{"compound": "bare (110) face of molybdenum", "system": "reaction MoO2Cl2 → MoO2Cl2* (between the inhibitors) at a full inhibitor layer of pivalic acid (bound by tBuCOOH → C5H9O* + O* + ½ H2; 2.6 per nm²), supercell area 1.54 nm², p_gas = 10 Pa", "method": "transition-state theory on optB88-vdW//r2SCAN+rVV10", "remark": "not checked against measurements; from a constrained structure, not a true saddle; the inhibitors move aside, over an unknown barrier; the top may be a constrained point on the way into the layer; with estimated vibrations", "log10 of the rate constant of the reaction from the adsorbed state in s⁻¹ (400 °C)": 8.8}
{"compound": "OH-terminated amorphous HfO2 (6.7 OH nm⁻²)", "system": "reaction O-H* + Ru(tmm)(CO)3 → O-Ru(CO)3(tmm·H)* (Ru(tmm)(CO)3 = tricarbonyl(trimethylenemethane)ruthenium) at a full inhibitor layer of bis(dimethylamino)dimethylsilane (bound by SiMe2(NMe2)2 + H* → SiC4H12N* + C2H7N; 1.7 per nm²), supercell area 1.19 nm², p_gas = 10 Pa", "method": "transition-state theory on optB88-vdW//r2SCAN+rVV10", "remark": "not checked against measurements; one patch of a glass that a learned potential made; with estimated vibrations", "log10 of the rate constant of the reaction from the adsorbed state in s⁻¹ (250 °C)": -8.3}
{"compound": "amorphous Si3N4 with 4.3 NH2 and 4.3 NH per nm²", "system": "reaction RuCpEt(CO)2 → Ru(C5H5)Et(CO)* + CO (RuCpEt(CO)2 = dicarbonyl(cyclopentadienyl)(ethyl)ruthenium) at a full inhibitor layer of acetylacetone (enol) (bound by Hacac + NH2* → C5H7O2* + NH3; 3.4 per nm²), 1.16 nm² cell, gas at 10 Pa", "method": "transition-state theory on rev-vdW-DF2//r2SCAN+rVV10", "remark": "not checked against measurements; a structure isn't fully relaxed; from a constrained structure, not a true saddle; its edge-sharing tetrahedra may be unusually reactive; one patch of a glass that a learned potential made; the slab has a lower form; with estimated vibrations", "log10 of the rate constant of the reaction from the adsorbed state in s⁻¹ (250 °C)": -60.4}
{"compound": "bare (0001) face of ruthenium", "system": "reaction Ru(tmm)(CO)3 → C7H5O3Ru* + H* (by C-H scission; Ru(tmm)(CO)3 = tricarbonyl(trimethylenemethane)ruthenium) at a full inhibitor layer of 1-hexyne (bound by BuCCH → C6H9* + ½ H2; 6.3 per nm²), supercell area 1.57 nm², p_gas = 10 Pa", "method": "transition-state theory on optB88-vdW//r2SCAN+rVV10", "remark": "not checked against measurements; a structure isn't fully relaxed; from a constrained structure, not a true saddle; with estimated vibrations", "log10 of the rate constant of the reaction from the adsorbed state in s⁻¹ (250 °C)": -62.1}
{"compound": "α-cristobalite SiO2(101) with 4.9 single silanols per nm²", "system": "reaction O-H* + MoOCl4 → O-MoCl4(OH)*, 1.63 nm² cell, gas at 10 Pa", "method": "transition-state theory on HSE06-D3(BJ)//r2SCAN+rVV10", "remark": "r2SCAN+rVV10 missed its lab check on sticking probabilities; a higher saddle may lie on the way; with estimated vibrations", "log10 of the rate constant of the reaction from the adsorbed state in s⁻¹ (250 °C)": 7.3}
{"compound": "Si(100)-(2×1) with two H per dimer, one on each dimer atom", "system": "reaction Hf(NEtMe)4 → Hf(NEtMe)3* + NEtMe* (opening one of the surface's Si-Si bonds; Hf(NEtMe)4 = tetrakis(ethylmethylamido)hafnium), supercell area 1.18 nm², p_gas = 10 Pa", "method": "transition-state theory on optB88-vdW//r2SCAN+rVV10", "remark": "r2SCAN+rVV10 missed its lab check on sticking probabilities; crowded by its periodic images; with estimated vibrations", "log10 of the rate constant of the reaction from the adsorbed state in s⁻¹ (250 °C)": 0.2}
{"compound": "amorphous Al2O3 with 7.2 × 10¹⁴ F atoms/cm²", "system": "reaction MoOCl4 → MoOCl3* + Cl*, supercell area 1.11 nm², p_gas = 10 Pa", "method": "transition-state theory on HSE06-D3(BJ)//r2SCAN+rVV10", "remark": "r2SCAN+rVV10 missed its lab check on sticking probabilities; includes a rearrangement of the surface; one patch of a glass that a learned potential made; the slab has a lower form; with estimated vibrations", "log10 of the rate constant of the reaction from the adsorbed state in s⁻¹ (250 °C)": 7.8}
{"compound": "amorphous TiO2 with 4.1 OH per nm²", "system": "reaction [C5H7O2]* + MoO2Cl2 → Cl* + [C5H7O2]MoO2Cl* at a full inhibitor layer of acetylacetone (enol) (bound by Hacac + OH* → C5H7O2* + H2O; 2.0 per nm²), less one molecule per cell,, 1.46 nm² cell, gas at 10 Pa", "method": "transition-state theory on HSE06-D3(BJ)//r2SCAN+rVV10", "remark": "not checked against measurements; one patch of a glass that a learned potential made; with estimated vibrations", "log10 of the rate constant of the reaction from the adsorbed state in s⁻¹ (400 °C)": 4.9}